Calculated properties

a Σ19(116) tungsten grain boundary containing an interstitial boron impurity at site 1 was studied in r2SCAN (on a learned potential's structure), where its RA equals 1.267 fΩ m².